At the rev-vdW-DF2 level, cyclo-C(CC)CCHCHCHCH adsorbed on Ru(10-15) (remark: this method missed its lab check) shows a formation energy relative to CH<sub>4</sub>(g) and H<sub>2</sub>(g) of 7.03 eV.
According to r²SCAN, one F atom replacing one O atom in a-InGaZnO<sub>4</sub> (at an O site originally bonded to Ga at 1.93 Å, Zn at 1.95 Å, Ga at 1.97 Å, Fermi level at the conduction band minimum, against ½F2 and ½O2) (remark: a learned potential made the glass; not checked against measurements; one site in one model; includes a lasting rearrangement of the glass) has a formation energy in charge state -1 of 0.47 eV.
At the r2SCAN+rVV10//rev-vdW-DF2 level, Mo((CH3)3CN)2 adsorbed on Mo(110) (remark: the same calculation in rev-vdW-DF2 missed its lab check; a ligand is bound by another atom than usual) shows an energy of formation from Mo(s), CH<sub>4</sub>(g), NH<sub>3</sub>(g) and H<sub>2</sub>(g) of 3.32 eV.
At the RPBE//rev-vdW-DF2 level, CNC(CH2)NC adsorbed on the Rh(111) surface precovered with 9.9 × 10^14 O atoms/cm² (1.01 nm² cell) (remark: the same calculation in rev-vdW-DF2 missed its lab check on clean surfaces; the layer rearranges into a higher form than its reference, and a lower one may exist; the search may have missed a lower arrangement of the layer) shows a formation energy referenced to gas-phase CH<sub>4</sub>, NH<sub>3</sub> and H<sub>2</sub> of 9.33 eV and a ΔΔE_ads vs. clean surface (positive = weaker binding) of 1.79 eV.
At the r2SCAN+rVV10//rev-vdW-DF2 level, Ir(CH2CHCHCH2)Cp adsorbed on Ir(211) (remark: the same calculation in rev-vdW-DF2 missed its lab check) shows a formation energy (against Ir(CH2CHCHCH2)Cp(g)) of -5.11 eV and a formation energy E<sub>f</sub> with respect to solid iridium and gaseous CH<sub>4</sub> and H<sub>2</sub> of 7.54 eV.